MgVO3 (space group P-1) | r²SCAN+rVV10 | formation energy: -2.84 eV per atom